DFT results

Calculations on tetragonal IrNi$_{2}$Ge in P4/mmm, No. 123 with AM05 yield a DOS within ~0.4 eV of E$_{F}$ of 0.913 states/eV per atom.
Calculations on I substituting for Te (site 2 of 3) in Pt4S2Se3Te3 in Pm (8.33% I) with r2SCAN+D3(BJ) yield a DOS within ~0.4 eV of E$_{F}$ of 0.286 states/eV per atom.
With DD-RSH-CAM, we obtain for nickel at the cadmium position in cubic CdTe (substitution level 1/16) (remark: doubtful) a calculated maximum bandgap in the neighbourhood of the Fermi energy of 1.354 eV and a calculated energy separation between the highest filled and lowest empty states of 1.354 eV. Measurements on undoped CdTe (F-43m) find a band gap of 1.49 eV (300 K).
Calculations on the (10$\bar{1}$0) surface plane of hexagonal Pd$_{6}$Ge$_{2}$S in P$\bar{6}$2m, No. 189 (t$_{film}$ = 17.9 Å) with DFT (r2SCAN) yield an average nearest-neighbour interatomic distance of 2.498 Å, a z$_{max}$ − z$_{min}$ of the slab's atomic positions of 16.03 Å and a minimum interatomic distance of 2.400 Å.
With AM05, we obtain for arsenic at the phosphorus position in wurtzite InP (substitution level 1/18) (remark: doubtful: it includes the strain energy of another functional's geometry) a substitutional energy of 0.0 eV.
Calculations on aluminum at the sulfur position (site 2 of 3) in monoclinic TiS$_{3}$ in P2$_{1}$/m, No. 11 (substitution level 1/24) with vdW-DF2 (remark: doubtful) yield a net spin magnetic moment per cell of 0.004 μ_B and a largest atomic spin magnetic moment of 0.000 μ_B.
With MS2, we obtain for HfVTa2Ge2 in I4mm a DOS within ~0.4 eV of E$_{F}$ of 0.516 states/eV per atom.
Calculations on Ti substituting for Sc in Sc2S2Se in Immm (1 in 18) with hybrid DFT (HSE06) yield a net spin magnetic moment per cell of 1 μ_B and a largest atomic spin magnetic moment of 0.867 μ_B.
Calculations on the (001) surface plane of tetragonal V$_{2}$MoO$_{6}$ in P4$_{2}$/mnm, No. 136 (t$_{film}$ = 8.2 Å) with PBEsol+DMFT yield a largest paramagnetic-state d-shell local moment at long times of 0.510 μ_B, a largest instantaneous d-shell moment m$_{inst}$ of 1.671 μ_B and a quasiparticle mass enhancement of 1.529.
With DFT (r2SCAN), we obtain for orthorhombic Hf$_{4}$P$_{3}$O in Cmmm, No. 65 a cell volume per atom of 16 A^3/atom.
With DFT (r2SCAN), we obtain for neutral interstitial oxygen in monoclinic Hf$_{5}$C$_{4}$N in C2/m, No. 12 (supercell of 30 atoms) a DOS within ~0.4 eV of E$_{F}$ of 0.147 states/eV per atom.
Calculations on tetragonal Fe$_{2}$PtPdNi$_{2}$ in P4/mmm, No. 123 with DFT (PBEsol) yield a magnetization M of 1.2 μ_B/atom.
With DFT (r2SCAN), we obtain for yttrium at the strontium position (16-fold site) in rhombohedral Sr$_{5}$Ga$_{9}$ in R$\bar{3}$m, No. 166 (substitution level 1/10) a lattice parameter a of 5.748 Å, a cell length c of 34.38 Å, an avg. dopant–NN distance (16 neighbors) of 3.337 Å and a relative change in volume per atom of -1.769 %.
Calculations on arsenic at the antimony position (next to 3 K and 8 Rb) in hexagonal ordered Rb$_{2}$K$_{0.5}$Na$_{0.5}$Sb in P$\bar{6}$m2, No. 187 (substitution level 1/8) with hybrid DFT (HSE06) yield a calculated maximum bandgap in the neighbourhood of the Fermi energy of 0.657 eV and a calculated energy separation between the highest filled and lowest empty states of 0.657 eV.
Calculations on the (10$\bar{1}$0) surface plane of rhombohedral ordered MgSe$_{0.5}$Te$_{0.5}$ in R$\bar{3}$m, No. 166 (t$_{film}$ = 10.4 Å) with hybrid DFT (HSE06) yield a calculated E$_{g}$^dir of 1.024 eV.
With WC, we obtain for monoclinic V$_{9}$W in P2$_{1}$/m, No. 11 a DOS within ~0.4 eV of E$_{F}$ of 1.500 states/eV per atom.
Calculations on a neutral Ge-on-Ni antisite (12-fold site) in BaNi3Ge2 in P63/mmc (36-atom cell, from the pure elements) with DFT (r2SCAN) yield a ΔE$_{f}$ of 0.4 eV.
Calculations on monoclinic Nb$_{10}$Mo in C2/m, No. 12 with MACE-MPA-0 (machine-learned potential) (remark: without LO-TO splitting) yield a highest-frequency Γ mode without LO–TO splitting of 220 cm^-1.
With DFT (r2SCAN), we obtain for Pd5Zn4Al in P4/mmm a cell volume per atom of 14 A^3/atom.
With MACE-MPA-0+D3(BJ) (machine-learned potential), we obtain for a sheet of InGeS3 in C2/m (1 layer) a cleavage energy of 0.4 J m⁻².
With DFT (r2SCAN), we obtain for a neutral vanadium vacancy (next to 5 Al, 4 Co and 5 V) in tetragonal V$_{2}$CoAl in I4/mmm, No. 139 (supercell of 32 atoms) (remark: doubtful) a net spin magnetic moment per cell of 8.755 μ_B.
Calculations on Au substituting for Ag in TiMo5IrAg in Pmm2 (1 in 4) with vdW-DF-cx (remark: doubtful: it includes the strain energy of another functional's geometry) yield a substitutional energy of -0.9 eV.
Calculations on a neutral cadmium vacancy in rhombohedral CdOsF$_{6}$ in R$\bar{3}$, No. 148 (supercell of 32 atoms) with r2SCAN+rVV10 yield a net spin magnetic moment per cell of 10 μ_B.
With SOGGA, we obtain for a (100) film of AgZn2GaS4 (about 11 Å thick ({110} on the underlying tetragonal axes), with O for the outermost S) a valence band maximum below the vacuum level of 6.5 eV.
With optB88-vdW, we obtain for the (0001) surface plane of rhombohedral MnIr$_{2}$Al$_{4}$ in R$\bar{3}$m, No. 166 (t$_{film}$ = 20.1 Å) a magnetization M of 0.4 μ_B/atom.
Calculations on neutral interstitial hydrogen in tetragonal ScPt$_{12}$Sn$_{3}$ in P4/mmm, No. 123 (supercell of 32 atoms) with AM05 yield a DOS within ~0.4 eV of E$_{F}$ of 0.371 states/eV per atom.
With DFT (r2SCAN), we obtain for gallium at the silicon position (site 2 of 5) in monoclinic ordered SnSi$_{2.5}$Ge$_{0.5}$C$_{3}$ in Cm, No. 8 (x_Ga = 20%) a DOS within ~0.4 eV of E$_{F}$ of 0.151 states/eV per atom.
Calculations on the (10$\bar{1}$0) surface plane of rhombohedral MgSc$_{4}$PtCu$_{2}$ in R$\bar{3}$m, No. 166 (t$_{film}$ = 6.7 Å) with DFT (r2SCAN) yield an E$_{surf}$ of 1.4 J m⁻².
Calculations on rhombohedral Si$_{4}$C$_{3}$Sn in R3m, No. 160 with DFT (PBEsol) yield a cell volume per atom of 14 A^3/atom.
Calculations on the (100) surface of CaPdAgSi2 in I-4m2 (4.2 Å film) with r2SCAN+D3(BJ) yield a work function Φ of 3.7 eV.
Calculations on tetragonal PdAuAl$_{4}$ in P4/mmm, No. 123 with DFT (PBEsol) yield a cell volume per atom of 18 A^3/atom.
With DFT (LDA), we obtain for a neutral indium vacancy (site 5 of 6) in monoclinic In$_{3}$PAs$_{2}$ in Cm, No. 8 (36-atom supercell, referenced to the pure elements) (remark: doubtful: it includes the strain energy of another functional's geometry) a ΔE$_{f}$ of 3.7 eV.